Calculated properties

| Compound | System | Theory | Remark | 0 K thermochemical threshold energy [eV] |
|---|---|---|---|---|
| gas-phase dissociative electron attachment e⁻ + Sc(iPr)Cl2 → Sc(iPr)Cl + Cl⁻ | - | PBE0-D3(BJ)//ωB97X-D3(BJ) | not checked against measurements | 1.78 |
| the gas-phase dissociative ionization e⁻ + TaCl4(NiPr2) → TaCl3(NiPr2) + Cl⁺ + 2 e⁻ | - | r²SCAN-D4//ωB97X-D3(BJ) | not checked against measurements | 16.79 |
| the gas-phase ion-pair formation e⁻ + CoH(iPr-amd) → Co(iPr-amd)⁺ + H⁻ + e⁻ | iPr-amd: N,N'-diisopropylacetamidinato | ωB97M-V//ωB97X-D3(BJ) | not checked against measurements | 8.18 |
| gas-phase dissociative electron attachment e⁻ + Sc(OEt)3 → Sc(OEt)2⁻ + OEt | - | r²SCAN-D4//ωB97X-D3(BJ) | not checked against measurements; a structure keeps a stray imaginary mode | 4.15 |
| dissociative electron attachment to gas-phase ScCl₂(NiPr₂) producing ScCl₂⁻ and NiPr₂ | - | r²SCAN-D4//ωB97X-D3(BJ) | not checked against measurements | 2.48 |
| gas-phase dissociative electron attachment e⁻ + S(OiPr)2 → S(OiPr) + OiPr⁻ | - | CCSD(T)//ωB97X-D3(BJ) | not checked against measurements | 1.01 |
| gas-phase ion-pair formation e⁻ + LaCl2(NHtBu) → LaCl2⁻ + NHtBu⁺ (rearranged) + e⁻ | - | B2GP-PLYP-D3(BJ)//ωB97X-D3(BJ) | not checked against measurements | 7.67 |
| the gas-phase dissociative ionization e⁻ + HfF2(NMe2) → HfF2 + NMe2⁺ (rearranged) + 2 e⁻ | - | PBE0-D3(BJ)//ωB97X-D3(BJ) | not checked against measurements; the spin-orbit correction may lower a closed shell slightly too much | 9.91 |